Computed values

formula & space group & method & result \\
\hline
Np2NCl3 & C2/m & r2SCAN+U & nearest-neighbour bond length d(Np–N) 2.30 Å; nearest-neighbour bond length d(Np–Cl) 2.84 Å \\
LiTbW2O8 & P2/c & r²SCAN & nearest-neighbour bond length d(W–O) 1.77 Å; nearest-neighbour bond length d(Li–O) 2.07 Å; nearest-neighbour bond length d(Tb–O) 2.23 Å \\
CaLaPdSi3 & Fmmm & r²SCAN & distance between nearest silicon atoms 2.37 Å; nearest-neighbour bond length d(Pd–Si) 2.38 Å; nearest-neighbour bond length d(La–Si) 3.20 Å; nearest-neighbour bond length d(Ca–Si) 3.22 Å \\
Y4PI5 & C2/m & r2SCAN+rVV10 & nearest-neighbour bond length d(Y–P) 2.63 Å; nearest-neighbour bond length d(Y–I) 3.07 Å \\
Ba6Sr2Ca3 & C2/m & r²SCAN & distance between nearest barium atoms 4.02 Å; nearest-neighbour bond length d(Ba–Ca) 4.07 Å; nearest-neighbour bond length d(Sr–Ca) 4.15 Å \\
Cu2AgAu2Al2 & C2/m & r²SCAN & nearest-neighbour bond length d(Cu–Al) 2.51 Å; nearest-neighbour bond length d(Au–Al) 2.65 Å; nearest-neighbour bond length d(Ag–Al) 2.79 Å \\
La4Mg & I4/m & r²SCAN & distance between nearest lanthanum atoms 3.51 Å; nearest-neighbour bond length d(La–Mg) 3.56 Å \\
Sc2FePt & P4/mmm & r²SCAN & nearest-neighbour bond length d(Sc–Fe) 2.80 Å; nearest-neighbour bond length d(Sc–Pt) 2.83 Å \\
Na2Ce(CO3)(PO4) & P2_1/m & r2SCAN+U & nearest-neighbour bond length d(C–O) 1.25 Å; nearest-neighbour bond length d(P–O) 1.53 Å; nearest-neighbour bond length d(Na–O) 2.28 Å; nearest-neighbour bond length d(Ce–O) 2.37 Å \\
Cs3PdH7 & P4/mbm & r²SCAN & nearest-neighbour bond length d(Pd–H) 1.63 Å; nearest-neighbour bond length d(Cs–H) 3.05 Å \\
Ca4Mn3AlO10 & Pm & r2SCAN+U & nearest-neighbour bond length d(Al–O) 1.74 Å; nearest-neighbour bond length d(Mn–O) 1.85 Å; nearest-neighbour bond length d(Ca–O) 2.27 Å \\
KCeP4O12 & P21/c & r2SCAN+U & nearest-neighbour bond length d(P–O) 1.49 Å; nearest-neighbour bond length d(Ce–O) 2.45 Å; nearest-neighbour bond length d(K–O) 2.67 Å \\
FrSc5Te8 & C2/m & r2SCAN+rVV10 & nearest-neighbour bond length d(Sc–Te) 2.85 Å; nearest-neighbour bond length d(Fr–Te) 3.98 Å \\
Ba2Pd8As & Amm2 & r²SCAN & nearest-neighbour bond length d(Pd–As) 2.41 Å; distance between nearest palladium atoms 2.69 Å; nearest-neighbour bond length d(Ba–Pd) 3.14 Å \\
Cu3CoS4 & I-42m & r²SCAN & nearest-neighbour bond length d(Co–S) 2.18 Å; nearest-neighbour bond length d(Cu–S) 2.25 Å \\
DyNiC2 & Amm2 & r²SCAN & distance between nearest carbon atoms 1.37 Å; nearest-neighbour bond length d(Ni–C) 1.93 Å; nearest-neighbour bond length d(Dy–C) 2.63 Å \\
Zr2Nb2Au & I4/mmm & r²SCAN & distance between nearest niobium atoms 2.84 Å; nearest-neighbour bond length d(Zr–Au) 2.97 Å \\
Ce2Ir2Pb & P4/mbm & r²SCAN & nearest-neighbour bond length d(Ce–Ir) 2.84 Å; nearest-neighbour bond length d(Ir–Pb) 3.04 Å \\
Ba2BiRhO6 & Fm-3m & r²SCAN & nearest-neighbour bond length d(Rh–O) 1.97 Å; nearest-neighbour bond length d(Bi–O) 2.25 Å; nearest-neighbour bond length d(Ba–O) 2.99 Å \\
Ca2AuZn3Al4 & P-4m2 & r²SCAN & nearest-neighbour bond length d(Zn–Al) 2.50 Å; nearest-neighbour bond length d(Au–Al) 2.56 Å; nearest-neighbour bond length d(Ca–Zn) 3.21 Å \\
Ti6GaSb2 & P-62m & r²SCAN & nearest-neighbour bond length d(Ti–Ga) 2.52 Å; nearest-neighbour bond length d(Ti–Sb) 2.76 Å \\
HfCoAl2 & Cmcm & r²SCAN & nearest-neighbour bond length d(Co–Al) 2.40 Å; nearest-neighbour bond length d(Hf–Co) 2.59 Å \\
Nb2Ni2Rh & P4/mbm & r²SCAN & distance between nearest nickel atoms 2.38 Å; nearest-neighbour bond length d(Nb–Ni) 2.45 Å; nearest-neighbour bond length d(Ni–Rh) 2.65 Å \\
ZrVAs & Pnma & r²SCAN & nearest-neighbour bond length d(V–As) 2.54 Å; nearest-neighbour bond length d(Zr–As) 2.73 Å \\
CsErMnCl6 & P312 & r2SCAN+U+rVV10 & nearest-neighbour bond length d(Mn–Cl) 2.55 Å; nearest-neighbour bond length d(Er–Cl) 2.61 Å; nearest-neighbour bond length d(Cs–Cl) 3.43 Å \\
NaLiZn3O4 & Cm & r²SCAN & nearest-neighbour bond length d(Li–O) 1.84 Å; nearest-neighbour bond length d(Zn–O) 1.91 Å; nearest-neighbour bond length d(Na–O) 2.45 Å \\
Mg2Cr3VS8 & R-3m & r²SCAN & nearest-neighbour bond length d(Mg–S) 2.42 Å; nearest-neighbour bond length d(Cr–S) 2.43 Å; nearest-neighbour bond length d(V–S) 2.45 Å \\
YPtGa2Al4 & P4/mmm & r²SCAN & distance between nearest gallium atoms 2.40 Å; nearest-neighbour bond length d(Pt–Al) 2.53 Å; nearest-neighbour bond length d(Y–Ga) 3.18 Å \\
Mg2Ir5BeB2 & P4/mbm & r²SCAN & nearest-neighbour bond length d(Ir–B) 2.16 Å; nearest-neighbour bond length d(Ir–Be) 2.47 Å; nearest-neighbour bond length d(Mg–B) 2.53 Å \\
CrTi2Te6 & P-3m1 & r2SCAN+rVV10 & nearest-neighbour bond length d(Cr–Te) 2.69 Å; nearest-neighbour bond length d(Ti–Te) 2.77 Å \\
nickel titanate & P1 & r2SCAN+U & nearest-neighbour bond length d(Ti–O) 1.84 Å; nearest-neighbour bond length d(Ni–O) 1.99 Å \\
Ba6Ga2Sn & Immm & r²SCAN & distance between nearest gallium atoms 2.49 Å; nearest-neighbour bond length d(Ba–Ga) 3.42 Å; nearest-neighbour bond length d(Ba–Sn) 3.66 Å \\